{"formula": "Pt₃Ni₄", "sg": "R3̄m, rhombohedral", "xc": "PBEsol+DMFT", "calculated band-gap energy [eV]": 0.00}
{"formula": "IrNi₆Cu₃Ag₂", "sg": "Immm, orthorhombic", "xc": "DFT-r2SCAN", "net spin moment [μB/atom]": 0.33}
{"formula": "CoPdP", "sg": "P4/nmm, tetragonal", "case": "(100) surface, 8.9 Å thick", "xc": "TM", "vacuum work function [eV]": 4.86}
{"formula": "Mg5Zn3O8", "sg": "R-3m", "case": "Cu substituting for Mg (site 2 of 3), 6.67% Cu", "xc": "r2SCAN+D3(BJ)-ATM", "M_tot per cell [μB]": 1, "largest on-site spin moment [μB]": 0.689}
{"formula": "KIrS₂", "sg": "R3m, rhombohedral", "case": "Se substitutional on S (site 1 of 2), 1 in every 14 substituted", "xc": "DFT-r2SCAN", "substitutional energy [eV]": 0.38}
{"formula": "NbIrNi4", "sg": "F-43m", "case": "neutral Nb-on-Ir antisite, 24-atom cell, from the pure elements", "xc": "rVV10", "remark": "doubtful: it includes the strain energy of another functional's geometry", "E_form [eV]": 0.40}
{"formula": "La₃Co", "sg": "Pnma, orthorhombic", "case": "(100) surface, 10.4 Å thick", "xc": "r2SCAN+SOC", "D(E) averaged from about 0.2 eV below to about 0.2 eV above E_F [states/eV per atom]": 1.184}
{"formula": "In5P4As", "sg": "I-4", "case": "(100) surface, 18.7 Å film", "xc": "AM05", "ionization potential [eV]": 4.33}
{"formula": "LaScAl2", "sg": "Fm-3m", "case": "neutral La vacancy, 32-atom cell", "xc": "DFT-HSE06", "D(E) averaged from about 0.4 eV below to about 0.4 eV above E_F [states/eV per atom]": 0.481}
{"formula": "Mn₄RuCo₃", "sg": "Pmmm, orthorhombic", "case": "Ir substitutional on Ru, 1 in every 4 substituted", "xc": "DFT-r2SCAN", "substitutional energy [eV]": -0.84}
{"formula": "Sr₇Pd₂Ag₂", "sg": "Imm2, orthorhombic", "case": "neutral Ag-on-Sr antisite (next to 3 Ag), simulation box of 33 atoms", "xc": "r2SCAN+D3(BJ)-ATM", "D(E) averaged from about 0.4 eV below to about 0.4 eV above E_F [states/eV per atom]": 0.549}
{"formula": "TaZn7", "sg": "Fm-3m", "case": "neutral O interstitial, 32-atom cell", "xc": "DFT-r2SCAN", "displacement d_max of the most displaced host atom [Å]": 0.164}
{"formula": "TaMo₃S₄Te₄", "sg": "Pm, monoclinic", "xc": "DFT-r2SCAN", "D(E) averaged from about 0.4 eV below to about 0.4 eV above E_F [states/eV per atom]": 0.290}
{"formula": "Pb₇S₂Se₂Te₃", "sg": "P1̄, triclinic", "xc": "MACE-MPA-0 (machine-learned potential)", "minimum optical phonon frequency ω_min at the Γ point (imaginary modes negative) [cm⁻¹]": -31.83}
{"formula": "Nb₂Sn₃S₆Se₄", "sg": "Cm, monoclinic", "xc": "HSE06+D3(BJ)", "calculated band-gap energy [eV]": 0.41}
{"formula": "SbAsTe₃", "sg": "Pnma, orthorhombic", "case": "two-dimensional structure, number of layers: 1", "xc": "r2SCAN+D3(BJ)", "ionization potential [eV]": 4.98}
{"formula": "ZnVO3", "sg": "Pnma", "case": "(100) surface, 7.7 Å film", "xc": "DFT-r2SCAN", "D(E) averaged from about 0.2 eV below to about 0.2 eV above E_F [states/eV per atom]": 0.202, "spin polarization near E_F [%]": 100, "largest on-site spin moment [μB]": 1.331}
{"formula": "MnBeTe₂", "sg": "Cm, monoclinic", "xc": "DFT-HSE06", "remark": "not the ground state", "density ρ [g cm⁻³]": 4.885, "nearest-neighbor distance averaged over all atoms [Å]": 2.526, "lattice constant a [Å]": 7.318, "unit-cell edge length b [Å]": 12.86, "lattice parameter c [Å]": 7.253, "angle between the a and c axes of the conventional cell [deg]": 107.5}
{"formula": "gallium orthoarsenate", "sg": "C222₁, orthorhombic", "case": "(110) surface, 15.0 Å thick", "xc": "DFT (LDA)", "conduction band minimum below the vacuum level [eV]": 5.55}
{"formula": "PtAgCu₂", "sg": "P4/mmm, tetragonal", "case": "(110) surface, 7.9 Å thick", "xc": "HISS", "remark": "doubtful", "vacuum work function [eV]": 4.64}
{"formula": "K₂TiNbO₆", "sg": "P4mm, tetragonal", "xc": "r2SCAN+D3(BJ)-ATM", "D(E) averaged from about 0.4 eV below to about 0.4 eV above E_F [states/eV per atom]": 0.345, "spin polarization near E_F [%]": -64.15, "largest on-site spin moment [μB]": 0.344}
{"formula": "Zr4C2SbS", "sg": "P-6m2", "case": "Hf substituting for Zr (site 1 of 2), 1 in 16", "xc": "MS-B86bl", "remark": "doubtful: it includes the strain energy of another functional's geometry", "substitutional energy [eV]": 0.13}
{"formula": "Mg3Sc4Rh", "sg": "P4/mmm", "xc": "DFT-PBEsol", "remark": "without LO-TO splitting", "ω_max(Γ) [cm⁻¹]": 270}
{"formula": "Ga₂TeS", "case": "Zn substitutional on Ga (next to 1 Ga and 3 Te) in a sheet, 1 in every 18 substituted", "xc": "DFT-r2SCAN", "lattice constant a [Å]": 3.818, "thickness between the outermost atoms [Å]": 4.910, "average distance from the dopant site to its 4 nearest neighbors [Å]": 2.570, "per-atom area change ΔA/A_0 [%]": -1.892}